| compound | space group | case | theory | remark | result |
|---|---|---|---|---|---|
| PtTe | R-3m, rhombohedral | tin at the tellurium position, 1 out of 14 | HSE06+D3(BJ) | doubtful: it includes the strain energy of another functional's geometry | substitution energy 0.26 eV |
| ordered GeS₀.₁₂₅Se₀.₃₇₅Te₀.₅ | Pm, monoclinic | neutral tellurium vacancy (site 1 of 4), supercell size: 32 atoms, reference: pure elements | rVV10 | - | formation energy E_f 1.93 eV |
| Al₅Ti | C2/m, monoclinic | - | MACE-MPA-0 (machine-learned potential) | - | average volume per atom 16.1 Å^3/atom |
| Al₆RuSi₂ | P31m, trigonal | neutral aluminum antisite on the silicon site, 27 atoms/cell | DFT (r2SCAN) | - | average outward displacement of the defect's nearest neighbors 0.041 Å; maximum atomic displacement in the host lattice 0.124 Å |
| Au₃W | Fm-3m, cubic | - | DFT (r2SCAN) | - | formation energy from the elements 0.59 eV atom⁻¹ |
| Sn₂AgLa₂ | - | thin film exposing the (100) face, approximately 8 Å thick, indexed in the ordered unit cell, with Y on the outermost La sites | DFT (PBEsol) | - | density of electronic states g(E) within roughly 0.2 eV on either side of the Fermi level 0.701 states/eV per atom |
| InPd₇Sb₂ | I4/mmm, tetragonal | neutral antimony vacancy, 30 atoms/cell | DFT (r2SCAN) | - | density of electronic states g(E) within roughly 0.4 eV on either side of the Fermi level 0.386 states/eV per atom |
| Zn₄Ag | C2/m, monoclinic | (001) face, 11.0 Å thick | HSE12s | doubtful: it includes the strain energy of another functional's geometry | surface energy σ 0.89 J m-2 |
| SnAuNiSb | P3m1, trigonal | (11-20) face, 6.2 Å thick | hybrid DFT (HSE06) | - | theoretical bandgap 0.00 eV |
| ordered In₀.₅Ga₀.₅As₀.₅Sb₀.₅ | P4mm, tetragonal | (110) face, 8.1 Å thick | hybrid DFT (HSE06) | doubtful: it includes the strain energy of another functional's geometry | surface energy σ 0.22 J m-2 |
| N2SI2 | P21/c | sheet, 2 layers | HSE06+D3(BJ) | - | theoretical Eg (direct) 2.720 eV |
| CuNi₂Co | P4/mmm, tetragonal | neutral nickel antisite on the cobalt site, supercell size: 32 atoms, reference: pure elements | SOGGA | doubtful: it includes the strain energy of another functional's geometry | formation energy E_f 0.05 eV |
| MoMgF₆ | C2/m, monoclinic | two-dimensional (2D) nanosheet, 1L | r2SCAN+D3(BJ) | - | E_vac − E_VBM 6.58 eV |
| RuY₂Ca | P4/mmm, tetragonal | (110) face, 9.6 Å thick | r2SCAN+rVV10 | - | density of electronic states g(E) within roughly 0.2 eV on either side of the Fermi level 0.917 states/eV per atom |
| CuAuPtTi | I-4m2, tetragonal | (100) face, 5.8 Å thick | DFT (r2SCAN) | - | surface energy σ 1.92 J m-2 |
| LiH₃NI | P2₁, monoclinic | neutral hydrogen vacancy (site 2 of 3), 48 atoms/cell | r2SCAN+D3(BJ) | doubtful | largest atomic spin magnetic moment 0.312 μ_B |
| AuWTa | - | thin film exposing the (100) face, thickness ~8 Å, Cu replacing the outermost Au atoms | HISS | - | density of electronic states g(E) within roughly 0.2 eV on either side of the Fermi level 0.514 states/eV per atom |
| Hf₂MgS₄ | C2/m, monoclinic | (001) face, 5.5 Å thick | DFT (r2SCAN) | - | surface energy σ 1.73 J m-2 |
| Nb₂Ta₂CN | P3m1, trigonal | - | DFT (r2SCAN) | - | average volume per atom 13.7 Å^3/atom |
| Ir₃MgSr₂Sb₄ | P-4m2, tetragonal | neutral antimony vacancy (site 1 of 3), 30 atoms/cell | rMS-RPBEl | - | density of electronic states g(E) within roughly 0.4 eV on either side of the Fermi level 0.558 states/eV per atom |
| In₃P₂Sb | Cm, monoclinic | zinc at the indium position (site 6 of 6), 1 out of 18 | hybrid DFT (HSE06) | - | theoretical HOMO-LUMO energy gap ΔEHL 0.000 eV |
| Co₆TaSi₆ | P6/mmm, hexagonal | (10-11) face, 7.3 Å thick | r2SCAN+rVV10 | - | density of electronic states g(E) within roughly 0.2 eV on either side of the Fermi level 0.624 states/eV per atom |
| Sr₃B₂O₆ | R-3c, rhombohedral | silicon at the boron position, 1 out of 8 | DFT (r2SCAN) | - | total spin moment per cell 1 μ_B; largest atomic spin magnetic moment 0.093 μ_B |
| Co5Ni2 | C2/m | (001) surface, 16.2 Å film | r2SCAN+rVV10 | - | density of electronic states g(E) within roughly 0.2 eV on either side of the Fermi level 0.834 states/eV per atom; spin polarization around the Fermi energy -68.12 %; largest atomic spin magnetic moment 2.181 μ_B |
| Ta8Pd | I4/mmm | (100) surface, 14.4 Å film | DFT (LDA) | - | E_vac − EF 3.51 eV |
| Fe2Zr3Si4 | C2/m | (010) surface, 5.8 Å film | DFT (r2SCAN) | - | density of electronic states g(E) within roughly 0.2 eV on either side of the Fermi level 0.450 states/eV per atom; spin polarization around the Fermi energy -2.58 %; largest atomic spin magnetic moment 2.764 μ_B |
| HgCu₂SiSe₂Te₂ | C2, monoclinic | iodine at the selenium position, 1 out of 8 | hybrid DFT (HSE06) | doubtful | substitution energy 1.41 eV |
| GaSb | I-4m2 | (100) surface, 5.5 Å film | HSEsol | doubtful: it includes the strain energy of another functional's geometry | surface energy σ 0.31 J m-2 |
| MnB₂SnO₆ | R-3, rhombohedral | silicon at the boron position, 1 out of 8 | hybrid DFT (HSE06) | - | theoretical largest gap near EF 1.822 eV; theoretical HOMO-LUMO energy gap ΔEHL 1.075 eV; total spin moment per cell 19 μ_B; largest atomic spin magnetic moment 4.456 μ_B |
| FeGaBa₄Se₂ | Pm, monoclinic | - | DFT (PBEsol) | - | average volume per atom 35.3 Å^3/atom |
| Na2ZrTeO6 | R-3 | - | DFT (PBEsol) | - | Debye temperature ΘD from the average sound velocity 552.8 K |
| MgIrCu2 | P4/mmm | neutral O interstitial, 32-atom cell | DFT (r2SCAN) | - | density of electronic states g(E) within roughly 0.4 eV on either side of the Fermi level 0.439 states/eV per atom |